We ran r2SCAN meta-GGA on Lu₄Zr₃O₁₂ (P1̄, no. 2) and found that its elastic modulus c24 is 8.0 GPa, its elastic modulus c25 is -13.3 GPa, its elastic modulus c26 is 2.9 GPa, its elastic modulus c34 is 2.2 GPa, its elastic modulus c35 is 19.2 GPa and its elastic modulus c36 is -16.6 GPa.

When SrYPt2P2 (P-3m1) is calculated with r2SCAN meta-GGA, the heat of formation is -1.40 eV atom⁻¹.